First-principles data

TaNbO5 (I4mm), at 2 GPa / DFT-PBEsol / lattice constant a 5.228 Å / lattice constant c 9.508 Å / density 4.522 g/cm³ / mean distance to the nearest neighbour 1.895 Å / shortest distance from O to its first shell of neighbours 1.872 Å / longest distance from O to its first shell of neighbours 1.920 Å
BiTe (P$\bar{3}$m1) / PBE+D3(BJ) / lattice constant a 4.425 Å / lattice constant c 23.83 Å / density 8.298 g/cm³ / mean distance to the nearest neighbour 3.102 Å / shortest distance from Te to its first shell of neighbours 3.074 Å / longest distance from Te to its first shell of neighbours 3.251 Å [measured: a = 6.47 Å (298 K), density 8.16 g/cm³ (tsumoite, measured specific gravity)]
Ba$_3$Ti$_2$SnO$_9$ (Cmmm) / DFT-PBEsol / lattice constant a 5.692 Å / lattice constant b 17.08 Å / lattice constant c 4.038 Å / density 6.518 g/cm³ / mean distance to the nearest neighbour 2.148 Å / shortest distance from Ba to its first shell of neighbours 2.764 Å
GaInPSb (R3m), -1.6% uniaxial strain along [0001] / DFT-PBEsol / lattice constant a 4.253 Å / lattice constant c 20.41 Å / density 5.255 g/cm³ / mean distance to the nearest neighbour 2.467 Å / shortest distance from Sb to its first shell of neighbours 2.613 Å / longest distance from Sb to its first shell of neighbours 2.793 Å
WHfO$_4$ (Cmmm), under 8 GPa / DFT-PBEsol / lattice constant a 6.710 Å / lattice constant b 6.873 Å / lattice constant c 2.994 Å / density 10.26 g/cm³ / mean distance to the nearest neighbour 2.005 Å
Rb$_4$GaVF$_{12}$ (P$\bar{3}$m1), ε_[0001] = -3%, uniaxial / DFT-PBEsol / lattice constant a 5.934 Å / density 3.805 g/cm³ / mean distance to the nearest neighbour 2.047 Å / shortest distance from Rb to its first shell of neighbours 2.671 Å / longest distance from Rb to its first shell of neighbours 2.971 Å / mean transverse strain 0.356 %
TiGeSi$_2$N$_4$O$_2$ (P1), ε_[010] = +2%, uniaxial / DFT-PBE / lattice constant a 5.081 Å / lattice constant b 5.621 Å / lattice constant c 5.502 Å / density 3.160 g/cm³ / mean distance to the nearest neighbour 1.716 Å / shortest distance from Ge to its first shell of neighbours 1.794 Å
Sn3Ge3Se3TeS2 (Amm2), at 0.5 GPa / DFT-PBEsol / lattice constant a 5.769 Å / lattice constant b 5.750 Å / lattice constant c 17.22 Å / density 5.829 g/cm³ / mean distance to the nearest neighbour 2.714 Å / shortest distance from Sn to its first shell of neighbours 2.649 Å
Ag$_2$SiTeO$_6$ (R3), +2.4% (0001) biaxial strain / DFT (LDA) / lattice constant a 5.087 Å / lattice constant c 16.16 Å / density 6.429 g/cm³ / mean distance to the nearest neighbour 1.929 Å / shortest distance from Si to its first shell of neighbours 1.803 Å / longest distance from Si to its first shell of neighbours 1.831 Å
GaAl2F9 (P4/mmm), -0.5% uniaxial strain along [110] / DFT-PBEsol / lattice constant a 3.706 Å / lattice constant c 11.07 Å / density 3.220 g/cm³ / mean distance to the nearest neighbour 1.832 Å / shortest distance from Ga to its first shell of neighbours 1.853 Å / longest distance from Ga to its first shell of neighbours 1.925 Å
PtCu$_4$ (Immm) / DFT-PBEsol / lattice constant a 2.664 Å / lattice constant b 3.521 Å / lattice constant c 12.98 Å / density 12.26 g/cm³ / mean distance to the nearest neighbour 2.511 Å
Hf$_2$N$_2$S (P6$_3$/mmc) / DFT-PBEsol / lattice constant a 3.557 Å / lattice constant c 12.63 Å / density 10.01 g/cm³ / mean distance to the nearest neighbour 2.234 Å / shortest distance from S to its first shell of neighbours 2.772 Å / longest distance from S to its first shell of neighbours 3.080 Å